reaction MoCp(CO)2(NO)(g) + 1/4 CH3CH(CH3)OH(g) → Mo(s) + 1/4 CH3C(CH3)O(g) + 11/8 CH2CHCCH(g) + 3/2 CO2(g) + 1/2 N2(g); r2SCAN+rVV10//rev-vdW-DF2 (remark: this method missed its lab check, putting depositions too far uphill); reaction energy (electronic): 1.75 eV; reaction free energy at 200 °C with each gas at 1 bar: -0.22 eV; reaction free energy at 300 °C with each gas at 1 bar: -0.60 eV; reaction free energy at 400 °C with each gas at 1 bar: -0.97 eV
freestanding (011)-oriented ZrO2 thin film 6 cation layers thick, cut from the ferroelectric orthorhombic Pca2_1 phase, polar axis c, with 1 × (F⁻ added on the positive face and O replaced by F on the negative face) per 38 Å² cell; one-shot HSE06 on r2SCAN+rVV10 orbitals and geometries (remark: not checked against measurements; rough, as the bare film leaves this phase); surface charge-pair formation energy E_f with respect to the clean film (per pair, HF in, H2O out, favorable if negative): -1.463 eV
the gas-phase ion-pair formation e⁻ + BaMe → Ba⁺ + CH3⁻ + e⁻; CCSD(T)//ωB97X-D3(BJ) (remark: not checked against measurements); minimum energy thermochemically required for the reaction at 0 K: 6.83 eV
benzene adsorbed on Si(100)-(2×1), with one H on each dimer atom, coverage 0.85 per nm², intact; r2SCAN+rVV10; adsorbate net charge from Bader analysis: 0.01 e; vacuum-level change caused by the adsorbate: -0.07 eV
alpha-aluminum oxide (R-3c, rhombohedral), vacancy–carbon defect pair (V_O–C_O), charge +1, spin 1/2, about C1 symmetry; DD-PBE0 on HSE06 geometries; total aluminum spin population: 0.09 electrons; total carbon spin population: 0.75 electrons; total oxygen spin population: 0.16 electrons
N/Ti-terminated TiN(100) with adsorbed Ti(NH2)I2; r2SCAN+rVV10//rev-vdW-DF2 (remark: the same calculation in rev-vdW-DF2 missed its lab check); formation energy taking Ti(s), HI(g), NH3(g) and H2(g) as the reference states: -5.87 eV
reaction Ir(cyclo[CCH2CH2CHCHCH2CH2CH])(MeCp)* → Ir(MeCp)* + cyclo[CCH2CH2CHCHCH2CH2CH]* on Ir(211); optB88-vdW//rev-vdW-DF2 (remark: the same calculation in rev-vdW-DF2 missed its lab check); activation energy from the adsorbed reactant: 0.05 eV
an O vacancy near the interface of amorphous HfO2 on amorphous InGaZnO4, 5.1 Å into the amorphous InGaZnO4 from interface 1, at a site bonded to 2 Ga + 1 In + 1 Zn, Fermi level at the VBM of amorphous InGaZnO4, against O2 molecules; r2SCAN meta-GGA (remark: one site in one model; the defect moves or rebonds away from this site; not converged with the cell's size; a lower structure may be missing; not checked against measurements); defect formation energy in charge state +2: -0.51 eV
HCOOH adsorbed on the Co (0001) facet; detailed balance with unit sticking on rev-vdW-DF2 (remark: this method missed its lab check on binding energies); log10 of the desorption rate constant in s⁻¹ at 200 °C: 9.8; log10 of the desorption rate constant in s⁻¹ at 300 °C: 10.9; log10 of the desorption rate constant in s⁻¹ at 400 °C: 11.6
Si(OSiH3)F2-OSiH3 cluster model of SiO2 at the third transition state of silicon–oxygen bond scission by NH2O⁻ in water, 3 further explicit waters, etchant at 1 mol/L, associative path; at this point: Si-O breaks; B3LYP-D4/C-PCM; Si-O bond distance (bond to the leaving group): 2.719 Å; imaginary-mode frequency νi (magnitude): 109 cm-1
InGaZnO4 (IGZO) (P2/m, monoclinic), gallium vacancy, with its cations ordered, in its lowest form at each charge; HSE06 hybrid DFT (remark: a doubtful state; the supercell may bias an open shell's anisotropy; not checked against measurements); Fermi level above EV at which the stable charge state changes between 0 and -3, for a hydrostatic volume change of -1.5%: 1.671 eV; Fermi level above EV at which the stable charge state changes between 0 and -3, for a hydrostatic volume change of +1.5%: 1.683 eV; CTL (0/-3) referenced to the valence band edge, -2% in-plane biaxial strain on (001): 1.755 eV; CTL (0/-3) referenced to the valence band edge, +2% in-plane biaxial strain on (001): 1.603 eV; thermodynamic transition level ε(0/-3) relative to the valence band maximum, uniaxial stress along [100] giving -1% strain: 1.676 eV; thermodynamic transition level ε(0/-3) relative to the valence band maximum, uniaxial stress along [100] giving +1% strain: 1.678 eV
reactant complex of the gas-phase ligand exchange Mo(CH2CHCH2)Cp(CO)2 + AlCl3 → Mo(CH2CHCH2)Cl(CO)2 + AlCpCl2, singlet; r2SCAN-D4//ωB97X-D3(BJ) (remark: not checked against measurements); enthalpy minus the summed enthalpies of the isolated reactants, all at 298 K: -110.2 kJ mol⁻¹
(101)-oriented α-cristobalite SiO2 with a single-silanol surface concentration of 4.9 × 10¹⁴ cm⁻², In atom (in C5H14InO; bonded to 2 C and O, and to O of the surface) of reacted InMe2(OiPr) (turned into C5H14InO (with H from the slab, on O)), coverage 0.61 per nm²; PBEsol ΔSCF on r2SCAN+rVV10 geometries (remark: not checked against measurements; other products may be lower); core-level In 3d5/2 binding-energy shift (relative to In bonded to O and 2 C in gaseous InMe2(OiPr)): -0.29 eV
amorphous In-Zn-O with In:Zn = 1:3, O atom (bonded to 4 Zn; 3.80 Å from the defect) at interstitial H (charge -1; as a hydroxyl; nearest metals Zn at 2.0 Å, Zn at 2.2 Å, Zn at 2.6 Å, In at 2.6 Å and Zn at 2.7 Å); LAK on r2SCAN geometries (remark: such values missed their lab check; a learned potential made the glass; it may ionize in a larger cell; metals trap two of the electrons, and in HSE06 such forms are almost never as stable as charge +1); ¹⁷O quadrupole coupling constant (C_Q): 1.98 MHz
amorphous InGaZnO_x (In/Ga/Zn molar ratio 1/4/1), O atom (bonded to 1 In, 2 Ga and 1 Zn at 1.93 to 2.35 Å), defect-free, quenched sample 2; r2SCAN meta-GGA (remark: such values missed their lab check; a learned potential made the glass); ¹⁷O quadrupole coupling constant (C_Q): -2.05 MHz; EFG asymmetry parameter η: 0.34
tetragonal (P42/nmc) Hf0.75Zr0.25O2 with uncompensated vacancies on 4.69% of the O sites, stress-free, one quasi-random Hf24Zr8O61 cell; DFT (PBEsol) (remark: not checked against measurements); pseudocubic short-axis length: 5.041 Å; bpc (apc ≤ bpc ≤ cpc): 5.047 Å; longest edge of the pseudocubic cell: 5.151 Å
hydroxylated m-HfO2(001), OH_br density = 7.6 nm⁻² (br = bridging), reaction O-H* + ZrCp(NMe2)3 → O-Zr(C5H5)(NMe2)2* + HNMe2 (first ligand exchange), 1.06 nm² cell; HSE06-D3(BJ)//r2SCAN+rVV10 (remark: r2SCAN+rVV10 missed its lab check on barriers; a lower path may exist; crowded by its periodic images); forward reaction barrier from the adsorbed state: 0.29 eV; relative energy of the transition state (zero = separated reactants): -1.27 eV; energy barrier of the reverse surface reaction, from adsorbed products: 0.55 eV
chlorine substituted for silicon at the (111) twin boundary in MnP-structured NiSi, one solute atom per 1.14 nm²; r2SCAN meta-GGA (remark: not checked against measurements; the cut leaves faces that lie above the crystal's plain ones); effect of solute on work of separation, per solute atom, Rice-Wang (positive = cohesion-enhancing, negative = embrittling), ground-state solute site on either fracture surface: -3.58 eV; ΔW_sep (solute at its lowest-energy fracture-surface site): -0.50 J m-2; E_seg^FS (substitutional in bulk NiSi → lowest-energy site on either fracture surface, negative = bound): -4.25 eV
amorphous InGaZnO_x (In/Ga/Zn molar ratio 1/2/1), O atom (bonded to 1 In, 1 Ga and 2 Zn; 3.44 Å from the defect) at interstitial H (charge +1; as a hydroxyl; nearest metals Ga at 2.4 Å, Ga at 2.4 Å, Ga at 2.7 Å, Ga at 2.8 Å and Ga at 3.2 Å); r2SCAN meta-GGA (remark: such values missed their lab check; a learned potential made the glass; includes a lasting rearrangement of the glass); ¹⁷O quadrupole coupling constant (C_Q): -2.86 MHz; EFG asymmetry parameter η: 0.57
hcp Ru(0001) / Zr-terminated P6/mmm Zr4Al3(10-10) junction, listed from the bottom up, matched at 14:3 surface cells, strained by up to 2.3%, close-packed rows parallel; r2SCAN meta-GGA (remark: an idealized interface; a lower structure may exist); interplanar distance across the Ru/Zr4Al3 interface (Ru lower, Zr4Al3 upper): 0.69 Å; d_min(Ru–Al) across the lower Ru/upper Zr4Al3 interface: 2.42 Å; d_min(Ru–Zr) across the lower Ru/upper Zr4Al3 interface: 2.66 Å
Sc-doped polar orthorhombic Hf0.5Zr0.5O2 (Pca2₁) with Sc on 6.25% of cation sites and charge-compensating vacancies on 1.56% of O sites, (111) film at +1% biaxial strain, one quasi-random Hf15Zr15Sc2O63 cell, uniform polarization reversal with oxygen crossing the cation planes, through Pbcm; r2SCAN+rVV10 (remark: not checked against measurements); transition-state energy for polarization switching, relative to the initial polar state: 156.0 meV per formula unit; energy difference between the reversed and initial states at fixed dopant positions: -0.5 meV per formula unit; spontaneous polarisation along c, taken as half the switched charge: 68.0 μC/cm²; spontaneous polarisation normal to the film surface, Ps,⊥: 39.1 μC/cm²
vacancy-compensated Sm-doped Hf0.5Zr0.5O2 (monoclinic, P21/c) with 6.25% Sm on cation sites and 1.56% vacancies on O sites, stress-free, one quasi-random Hf15Zr15Sm2O63 cell; HSE06 hybrid DFT; mean static dielectric constant at fixed strain: 18.1; minimum principal static dielectric constant (clamped, constant strain): 15.7; intermediate principal static dielectric constant at constant strain: 18.6; largest principal low-frequency dielectric constant, clamped (fixed strain): 20.1
gaseous GaMe2Ph⁺, doublet, cation of: dimethyl(phenyl)gallium; ωB97X-D3(BJ); E_ZPE: 4.391 eV
the gas-phase ion-pair formation e⁻ + MoO2Cl2(SMe2) → MoOCl2(SMe2)⁺ + O⁻ + e⁻; r2SCAN-D4//ωB97X-D3(BJ) (remark: not checked against measurements); minimum energy thermochemically required for the reaction at 0 K: 11.34 eV